{"compound": "Mg2YVO6", "space_group": "Cc", "method": "PBE0", "computed bandgap [eV]": 4.32, "experiment": "Mg2YVO6 (double perovskite): optical gap = 2.9 eV"}
{"compound": "WSe2", "space_group": "Pnma", "method": "r²SCAN+rVV10", "computed bandgap [eV]": 0.00, "experiment": "WSe2 (P63/mmc): band gap = 1.22 eV (indirect)"}
{"compound": "Pb3HfTi2O9", "space_group": "Pmm2", "method": "revTPSS", "computed bandgap [eV]": 2.20}
{"compound": "NaAsNI", "space_group": "R3m", "method": "r²SCAN+D3(BJ)", "computed bandgap [eV]": 0.47}